{"compound": "adsorbed SiH2I2 on CoSi(100) (mixed Co/Si termination, I precoverage 5.1 nm⁻²)", "system": "supercell area of 1.17 nm²", "method": "rev-vdW-DF2", "remark": "it may split as it lands; the search may have missed a lower arrangement of the layer", "r(I–Si) within the adsorbate [Å]": 2.46, "r_max(Si–H), adsorbate-internal bonds [Å]": 1.49}